DFT results

| crystal | system | functional | remark | shortest cell length [angstrom] | middle value of the three lattice constants [angstrom] | longest lattice parameter [angstrom] | V_cell/Z [Å³] | largest atomic shift from an ideal position [angstrom] |
|---|---|---|---|---|---|---|---|---|
| Sb-doped anatase TiO2 (4 Sb on Ti sites and 1 Ti vacancy per 12 formula units) | relaxed to zero stress, lowest-energy configuration sampled, SG P1 | r2SCAN+rVV10 | not checked against measurements | 3.848 | 3.860 | 9.582 | 35.58 | 0.30 |
| anatase TiO2 supercell of 16 formula units with 1 In and 1 Ta substituting for Ti | cell relaxed to zero stress, most favorable configuration found, in space group Pm | r2SCAN+rVV10 | not checked against measurements | 3.790 | 3.800 | 9.684 | 34.87 | 0.20 |
| anatase TiO2 co-doped with 1 B on Ti and 1 F on O sites per 16 formula units | relaxed to zero stress, lowest-energy configuration sampled, SG P1 | r2SCAN+rVV10 | not checked against measurements | 3.780 | 3.787 | 9.450 | 33.81 | 1.11 |